At the r2SCAN meta-GGA level, an O atom (bonded to 3 In and 1 Zn; 3.72 Å from the defect) at interstitial H (charge -1; as a hydroxyl; nearest metals Ga at 2.3 Å, Zn at 2.6 Å, In at 2.8 Å, In at 2.8 Å and Zn at 2.9 Å) in amorphous InGaZnO4 of low density (5.53 g/cm³) (remark: such values missed their lab check; a learned potential made the glass; it may ionize in a larger cell; metals trap two of the electrons, and in HSE06 such forms are almost never as stable as charge +1; includes a lasting rearrangement of the glass) shows a quadrupole coupling C_Q of ¹⁷O of -2.27 MHz and a field-gradient asymmetry η of 0.25.